First-principles data

At the r2SCAN+rVV10 level, a 2-atom Mg cluster on bare rutile TiO2(110) (lowest flat-lying form) (remark: depends on the slab's thickness) shows a shortest Mg-Mg distance within the cluster of 3.54 Å, a shortest distance to a surface O atom of 2.06 Å, a net Bader charge on the cluster of 2.22 e, a net Hirshfeld spin moment on the cluster of 0.0 μB and an adhesion energy against the free cluster frozen in this shape (positive if bound) of 4.95 eV.

At the r2SCAN+rVV10 level, cluster of 4 Mg atoms on Ag(111) (lowest flat-lying form) shows a shortest Mg-Mg distance within the cluster of 3.09 Å, a shortest distance to a surface Ag atom of 2.66 Å, a net Bader charge on the cluster of 3.54 e, a net Hirshfeld spin moment on the cluster of 0.0 μB and an adhesion energy against the free cluster frozen in this shape (positive if bound) of 5.82 eV.